DFT results

TlI-type SnS by LDA -> relative total energy (Pnma phase taken as zero) 5.67 meV/atom
rutile TiO2 (P4_2/mnm, no. 136) by r2SCAN -> relative total energy (Pnma phase taken as zero) -52.84 meV/atom